Calculated properties

Within r²SCAN, RuZrY (space group Pnma) (spin-orbit: if heavy) is found to have a resistivity at 300 K of a square wire 8 nm wide in r2SCAN, with any correction for spin-orbit coupling of 68.6 μΩ cm.
Within r2SCAN+U, MgCu2O4 (space group I41/amd) (no spin) is found to have a formation energy of -1.23 eV per atom.
Sr2YO3 (space group Immm) was studied in r2SCAN+rVV10, where its formation energy equals -3.04 eV per atom.
Ga2GeTe (space group I-42d) (temperature: 300, carriers: holes, doping: 19) was studied in r2SCAN's bands with HSE06+D3's correction to the gap (with spin-orbit coupling), where its calculated band gap with spin-orbit coupling equals 1.11 eV.
VB3 (space group C2/m) (spin-orbit: if heavy) was studied in r2SCAN with the coupling to phonons, where its Sommerfeld coefficient γ in r2SCAN, with any correction for spin-orbit coupling equals 2.21 mJ/(mol K²).
the TiPt2O6(03-32) surface (space group P321) was studied in r2SCAN+U, where its work function equals 6.32 eV.
Within r²SCAN, trigonal yttrium oxysulphide is found to have a bulk modulus of 127 GPa.
lanthanum vanadate (LaVO4) (space group I41/amd) (temperature: 300) was studied in Boltzmann equation in PET-MAD, on a structure that the potential relaxed and DFT didn't, where its share of the lattice thermal conductivity that is tunnelling between modes at 300 K by the Boltzmann equation in a learned potential equals 4.89 %, its share of the heat-carrying phonons' scattering that is by four-phonon collisions at 300 K by the Boltzmann equation in a learned potential equals 10.4 %, its free path beyond which half of the heat is carried at 300 K by the Boltzmann equation in a learned potential equals 28.3 nm, its lattice thermal conductivity along a at 300 K by the Boltzmann equation in a learned potential equals 5.41 W/(m K), its lattice thermal conductivity along b at 300 K by the Boltzmann equation in a learned potential equals 5.41 W/(m K) and its lattice thermal conductivity along c at 300 K by the Boltzmann equation in a learned potential equals 8.82 W/(m K).
Within r2SCAN+rVV10, Ga20Au11K (space group P4/mmm) is found to have a bulk modulus of 88 GPa.
AlGaCu2O4 (space group P-3m1) was studied in HSE, where its calculated least direct gap equals 3.90 eV.
Within r²SCAN, AgBe2AlO4 (space group R-3m) is found to have a bulk modulus of 198 GPa.
Within r2SCAN+U, IrCuO2 (space group R-3m) is found to have a net magnetic moment of 0.00 μB per atom.